First-principles data

When WMnO4 [Cmmm] is calculated with r²SCAN, the magnetic moment is 0.0 μB/atom.